DFT results

V_O with added H near the a-SiO2/a-InGaZnO4 interface (model 2), 6.6 Å into the a-InGaZnO4 from interface 1
functional: TASK
remark: one site in one model; one charge is only metastable; the passivant doesn't stay bonded at the defect; the defect moves or rebonds away from this site; an unsure charge correction; its depth differs with its charge; the same calculation in HSE06 missed its lab check
Fermi level above the amorphous InGaZnO4 VBM at which charge states +3 and +2 have equal formation energy: 4.75 eV

interstitial O near the interface of amorphous Al2O3 on amorphous InGaZnO4, 0.9 Å into the amorphous Al2O3 from interface 2, bonded to 2 O at charge +2, bonded to 3 Al at charge -2
functional: DFT-r2SCAN
remark: one site in one model; a metastable level in HSE06; not converged with the cell's size; the same calculation in HSE06 missed its lab check
Fermi level above the amorphous InGaZnO4 VBM at which charge states 0 and -1 have equal formation energy: 1.42 eV